DFT results

[DFT (r2SCAN)] double perovskite UCaSr2O6: r2SCAN gap without SOC = 2.47 eV
[DFT (r2SCAN)] LiAg3F4 [Pmn21]: EFG tensor eigenvalue Vzz for Li = 0.039 ×10²¹ V/m², (Vxx − Vyy)/Vzz at the Li site = 0.82, magnitude of e²qQ/h at the Li site = 0.038 MHz, maximum lithium nuclear quadrupole resonance (NQR) frequency = 0.021 MHz
[DFT (r2SCAN)] AcIn(PO4)2 [P-3]: EFG tensor eigenvalue Vzz for P = -0.56 ×10²¹ V/m², (Vxx − Vyy)/Vzz at the P site = 0.00
[r2SCAN+rVV10] PaTeI2 [Cm]: E_f = -0.99 eV atom⁻¹